Computed values

Calculations on NiGa2CrO6 (C2/c, monoclinic) with r²SCAN+U yield an elastic constant C44 of 93.6 GPa, an elastic constant C55 of 70.4 GPa, an elastic constant C66 of 53.7 GPa, an elastic constant C15 of 9.2 GPa, an elastic constant C25 of 21.1 GPa and an elastic constant C35 of -16.7 GPa.
Calculations on CrB6H16 (P-1, triclinic) with r²SCAN+rVV10 yield an elastic constant C44 of 2.0 GPa, an elastic constant C55 of 9.4 GPa, an elastic constant C66 of 4.9 GPa, an elastic constant C14 of 0.7 GPa, an elastic constant C15 of -1.0 GPa and an elastic constant C16 of 1.8 GPa.
With r²SCAN+U, we obtain for MnSO4·H2O (C2/c) an elastic constant C44 of 20.9 GPa, an elastic constant C55 of 30.8 GPa, an elastic constant C66 of 20.7 GPa, an elastic constant C15 of -26.3 GPa, an elastic constant C25 of -9.0 GPa and an elastic constant C35 of -6.5 GPa.
With r²SCAN+U, we obtain for Ni5Cr(PO4)6 (R3, rhombohedral) an elastic constant C11 of 183 GPa, an elastic constant C12 of 74.1 GPa, an elastic constant C13 of 71.8 GPa, an elastic constant C33 of 190 GPa, an elastic constant C44 of 43.8 GPa and an elastic constant C14 of 0.2 GPa.